DFT results

Ti6Al2N (P-3m1)
functional: PBEsol
remark: without LO-TO splitting
maximum zone-center phonon frequency (no LO-TO splitting): 586 cm^-1

ordered LaTa0.5Nb1.5Co2 (No. 21)
functional: PBEsol
remark: without LO-TO splitting
maximum zone-center phonon frequency (no LO-TO splitting): 264 cm^-1

Mg2ZnPb3Se3Te3 (P31m)
functional: r2SCAN
remark: without LO-TO splitting
maximum zone-center phonon frequency (no LO-TO splitting): 242 cm^-1

Ge1 Pb1 Te4 (No. 97), -0.5% biaxial strain parallel to (001)
functional: HSE06
remark: without LO-TO splitting
maximum zone-center phonon frequency (no LO-TO splitting): 186 cm^-1

Cd4 Sr1 (No. 139), in the SrIn4 lattice
functional: r2SCAN
remark: without LO-TO splitting
maximum zone-center phonon frequency (no LO-TO splitting): 124 cm^-1

Mg2SnSiP4 (I-4)
functional: PBEsol
remark: without LO-TO splitting
maximum zone-center phonon frequency (no LO-TO splitting): 461 cm^-1

TiRh3 (Pm-3m)
functional: PET-OMAD-S (machine-learned potential)
remark: without LO-TO splitting
maximum zone-center phonon frequency (no LO-TO splitting): 222 cm^-1

C2Cl4S2 (P21/c), at 6 GPa
functional: optB88-vdW
remark: without LO-TO splitting
maximum zone-center phonon frequency (no LO-TO splitting): 829 cm^-1